Simulation summary

DD-RSH-CAM run on rutile SnO2 in P42/mnm, Gd on Sn's site (remark: a lower state may be missing; the carriers may be the host's own; a charge may not be stable; the host's gap may be too wide; this method missed its lab check; 4f levels left out) finished: transition level above valence band (+1/0) = 0.90 eV, transition level below conduction band (+1/0) = 3.24 eV
DD-RSH-CAM + a hydrogenic model with r2SCAN's band mass run on cubic TiSrO₃, Siᵢ center (remark: a lower state may be missing; this method missed its lab check) finished: transition level above valence band (+1/0) = 4.27 eV, transition level below conduction band (+1/0) = 0.00 eV
HSE06 run on beta-Si₃N₄, Ta_Si center, net spin 0 μB at charge -1 and 1 μB at charge -2 (remark: the spin is unsure) finished: transition level above valence band (-1/-2) = 5.08 eV, transition level below conduction band (-1/-2) = 0.69 eV
rev-vdW-DF2 run on Ge substituting for Mo in free-standing monolayer 2H-MoS₂ (remark: such values missed their lab check) finished: transition level above valence band (-1/-2) = 1.78 eV, transition level below conduction band (-1/-2) = -0.05 eV, transition level relative to the vacuum level (-1/-2) = -4.38 eV
G0W0@r2SCAN + r2SCAN relaxation energies run on cubic Y₂O₃ in Ia-3, #206, Tiᵢ center (remark: a lower state may be missing; less sure for a partly filled d or f shell; an unsure finite-size correction; the host's gap may be too narrow; not converged with the cell's size; not checked against measurements) finished: transition level above valence band (+4/+3) = 2.75 eV
r2SCAN run on monoclinic HfO₂ in P2₁/c, #14, F_O-Sn_Hf, in its lowest form at each charge (remark: its two charges lie on unlike sites or axes; not checked against measurements) finished: transition level above valence band (+1/-1) = 3.43 eV, pressure coefficient of the transition level's height above the valence band (+1/-1) = 47 meV/GPa, pressure coefficient of the transition level's depth below the conduction band (+1/-1) = -42 meV/GPa
DD-r2SCAN run on GaAs, Irᵢ center, net spin 1 μB at charge +2 and 2 μB at charge +1 (remark: the spin is unsure) finished: transition level above valence band (+2/+1) = 0.19 eV, transition level below conduction band (+2/+1) = 1.16 eV
G0W0@r2SCAN + r2SCAN relaxation energies run on Pb2ZrTiO6 in R3m, interstitial W (remark: a lower state may be missing; spin-orbit coupling matters here, and is left out; less sure for a partly filled d or f shell; a charge may not be stable; the host's gap is unsure; not converged with the cell's size; not checked against measurements) finished: transition level above valence band (+4/+3) = 2.61 eV